Computed values

compound, system, theory, remark, harm. freq. [cm^-1]
OH-terminated α-cristobalite SiO2(101) with 4.9 single Si-OH groups per nm², "loss peak (mostly the O-H stretch of weakly hydrogen-bonded OH bonded to Si; the lower in wavenumber of 2 such) in the infrared difference spectrum (after less before, reacting groups only, field normal to the surface, 20 cm-1 line width) of the step O-H* + Ir(MeCp)(chd) → O-Ir(chd)* + MeCpH (chd = 1,3-cyclohexadiene), cell covering 1.6 square nanometres", r2SCAN+rVV10, such values missed their lab check in r2SCAN+rVV10; the product may have lower forms, 3697